Task: estimate the r2SCAN + SOC result for negative charge carriers (e⁻) in hexagonal La5Pb3P in P63/mcm, #193 (remark: The undoped crystal's own electrons and holes change the coefficient by 10 μV/K or more up to 10²⁰ per cm³ at 300 K, up to 10²¹ at 600 K and up to 10²¹ at 900 K, and the second set's often at heavier doping and lower temperature too. Those values hang on the gap, and on giving electrons and holes the same relaxation time. r2SCAN can close a real gap. HSE06 gives these bands no gap).
Answer: thermoelectric power at 600 K and a carrier density of 1e+18 cm⁻³ -32 μV/K, thermoelectric power at 600 K and a carrier density of 1e+19 cm⁻³ -34 μV/K, thermoelectric power at 600 K and a carrier density of 1e+20 cm⁻³ -53 μV/K and thermoelectric power at 600 K and a carrier density of 1e+21 cm⁻³ -82 μV/K

Q: What does r2SCAN+rVV10 and r2SCAN give for orthorhombic ordered Hg0.5Zn0.5Se in Pmn21, #31?
A: The C11 is 86.8 GPa, the C12 is 33.8 GPa, the C13 is 50.3 GPa, the C22 is 96.6 GPa, the C23 is 52.6 GPa and the C33 is 74.6 GPa.